{"formula": "RhTbSi3", "sg": "No. 107", "xc": "DFT-PBEsol", "mean linear thermal expansion at 300 K in the full quasi-harmonic approximation by PBEsol [10⁻⁶/K]": 9.5}
{"formula": "DyPd2In", "sg": "Fm-3m", "xc": "DFT-PBEsol", "mean linear thermal expansion at 300 K in the full quasi-harmonic approximation by PBEsol [10⁻⁶/K]": 17.6, "share of the positive part of the expansion at 300 K that modes with a negative Grüneisen parameter cancel, by PBEsol [%]": 0.0}
{"formula": "LaB2C2", "sg": "P4/mbm", "xc": "PBEsol, fully quasi-harmonic", "mean linear thermal expansion at 300 K in the full quasi-harmonic approximation by PBEsol [10⁻⁶/K]": 5.3}
{"formula": "La3Li2I5", "sg": "No. 164", "xc": "PBEsol, fully quasi-harmonic", "mean linear thermal expansion at 300 K in the full quasi-harmonic approximation by PBEsol [10⁻⁶/K]": 27.6}
{"formula": "TiP-type ZrAs", "sg": "No. 194", "xc": "PBEsol, fully quasi-harmonic", "mean linear thermal expansion at 300 K in the full quasi-harmonic approximation by PBEsol [10⁻⁶/K]": 8.3}
{"formula": "ErZnGa", "sg": "P63mc", "xc": "DFT-PBEsol", "mean linear thermal expansion at 300 K in the full quasi-harmonic approximation by PBEsol [10⁻⁶/K]": 14.0, "share of the other modes' expansion at 300 K that stiffening modes cancel, by PBEsol [%]": 0.0, "mismatch with 21 × 10⁻⁶/K of the mean linear thermal expansion at 300 K by PBEsol [10⁻⁶/K]": 7.9}
{"formula": "Be2NbB2", "sg": "No. 139", "xc": "PBEsol, fully quasi-harmonic", "mean linear thermal expansion at 300 K in the full quasi-harmonic approximation by PBEsol [10⁻⁶/K]": 7.2}
{"formula": "Pd3CaP", "sg": "No. 41", "xc": "DFT-PBEsol", "mean linear thermal expansion at 300 K in the full quasi-harmonic approximation by PBEsol [10⁻⁶/K]": 12.8, "share of the other modes' expansion at 300 K that stiffening modes cancel, by PBEsol [%]": 0.0}
{"formula": "MoP2", "sg": "C2/m", "xc": "DFT-PBEsol", "mean linear thermal expansion at 300 K in the full quasi-harmonic approximation by PBEsol [10⁻⁶/K]": 6.5, "share of the other modes' expansion at 300 K that stiffening modes cancel, by PBEsol [%]": 0.0}
{"formula": "ThSi2", "sg": "No. 191", "xc": "PBEsol, fully quasi-harmonic", "mean linear thermal expansion at 300 K in the full quasi-harmonic approximation by PBEsol [10⁻⁶/K]": 11.3}
{"formula": "ZnCdAgHo", "sg": "No. 216", "xc": "DFT-PBEsol", "mean linear thermal expansion at 300 K in the full quasi-harmonic approximation by PBEsol [10⁻⁶/K]": 19.2, "share of the other modes' expansion at 300 K that stiffening modes cancel, by PBEsol [%]": 0.0, "mismatch with 21 × 10⁻⁶/K of the mean linear thermal expansion at 300 K by PBEsol [10⁻⁶/K]": 3.8}
{"formula": "L21 InAg2Er", "xc": "DFT-PBEsol", "mean linear thermal expansion at 300 K in the full quasi-harmonic approximation by PBEsol [10⁻⁶/K]": 18.4, "share of the other modes' expansion at 300 K that stiffening modes cancel, by PBEsol [%]": 0.0}
{"formula": "Zr3NaN4", "sg": "No. 221", "xc": "DFT-PBEsol", "mean linear thermal expansion at 300 K in the full quasi-harmonic approximation by PBEsol [10⁻⁶/K]": 9.9, "share of the other modes' expansion at 300 K that stiffening modes cancel, by PBEsol [%]": 0.0}
{"formula": "La3Si2As2", "sg": "No. 166", "xc": "DFT-PBEsol", "mean linear thermal expansion at 300 K in the full quasi-harmonic approximation by PBEsol [10⁻⁶/K]": 11.4, "share of the other modes' expansion at 300 K that stiffening modes cancel, by PBEsol [%]": 0.0, "mismatch with 8 × 10⁻⁶/K of the mean linear thermal expansion from 300 to 1000 K by PBEsol [10⁻⁶/K]": 3.3}
{"formula": "fluorite-type NbH2", "sg": "Fm-3m", "xc": "PBEsol, fully quasi-harmonic", "mean linear thermal expansion at 300 K in the full quasi-harmonic approximation by PBEsol [10⁻⁶/K]": 5.0}
{"formula": "NiSi2P3", "sg": "No. 9", "xc": "DFT-PBEsol", "mean linear thermal expansion at 300 K in the full quasi-harmonic approximation by PBEsol [10⁻⁶/K]": 3.0, "share of the other modes' expansion at 300 K that stiffening modes cancel, by PBEsol [%]": 44}
{"formula": "LaC8", "sg": "No. 191", "xc": "PBEsol, fully quasi-harmonic", "mean linear thermal expansion at 300 K in the full quasi-harmonic approximation by PBEsol [10⁻⁶/K]": 2.3}
{"formula": "Al4Zn4YP8", "sg": "No. 156", "xc": "DFT-PBEsol", "mean linear thermal expansion at 300 K in the full quasi-harmonic approximation by PBEsol [10⁻⁶/K]": 6.3, "share of the other modes' expansion at 300 K that stiffening modes cancel, by PBEsol [%]": 20}
{"formula": "Zr3SrN4", "sg": "No. 166", "xc": "PBEsol, fully quasi-harmonic", "mean linear thermal expansion at 300 K in the full quasi-harmonic approximation by PBEsol [10⁻⁶/K]": 7.9}
{"formula": "RuC", "sg": "No. 216", "xc": "PBEsol, fully quasi-harmonic", "mean linear thermal expansion at 300 K in the full quasi-harmonic approximation by PBEsol [10⁻⁶/K]": 2.1}
{"formula": "NbB2", "sg": "No. 141", "xc": "PBEsol, fully quasi-harmonic", "mean linear thermal expansion at 300 K in the full quasi-harmonic approximation by PBEsol [10⁻⁶/K]": 5.9, "observed": "NbB2 (P6/mmm): linear thermal expansion coefficient 8 10⁻⁶/K (300 to 1300 K)"}
{"formula": "ReDyCaH6", "sg": "No. 216", "xc": "PBEsol, fully quasi-harmonic", "mean linear thermal expansion at 300 K in the full quasi-harmonic approximation by PBEsol [10⁻⁶/K]": 17.1}
{"formula": "PaHfTc2", "sg": "Fm-3m", "xc": "PBEsol, fully quasi-harmonic", "mean linear thermal expansion at 300 K in the full quasi-harmonic approximation by PBEsol [10⁻⁶/K]": 6.6}
{"formula": "Ge2P", "sg": "No. 216", "xc": "DFT-PBEsol", "mean linear thermal expansion at 300 K in the full quasi-harmonic approximation by PBEsol [10⁻⁶/K]": 6.3, "share of the other modes' expansion at 300 K that stiffening modes cancel, by PBEsol [%]": 10}